Crystal, Space group, Method, Vibrational free energy (50 K) [meV/atom], Vibrational free energy (100 K) [meV/atom], Vibrational free energy (200 K) [meV/atom], Vibrational free energy (298 K) [meV/atom], Vibrational free energy (600 K) [meV/atom], Vibrational free energy (1000 K) [meV/atom]
SrMn3(PO4)3, No. 74, r2SCAN+U, 85, 83, 75, 60, -17, -173
CrO2F2, No. 14, r2SCAN+rVV10, 74, 71, 60, 41, -50, -226
Sr2Zn2O2SeS, No. 156, r2SCAN meta-GGA, 39, 36, 19, -8, -132, -355
NaSmCoWO6, No. 4, r2SCAN+U, 62, 60, 50, 32, -60, -238
ordered Hf0.25Zr0.75O2, No. 121, r2SCAN meta-GGA, 68, 66, 57, 41, -44, -212
Mg3TeO6, No. 148, r2SCAN meta-GGA, 75, 75, 69, 56, -16, -167
SnGeO3, No. 148, r2SCAN+rVV10, 70, 68, 59, 43, -42, -210
Zn3ScGaO6, No. 160, r2SCAN meta-GGA, 64, 63, 54, 38, -49, -219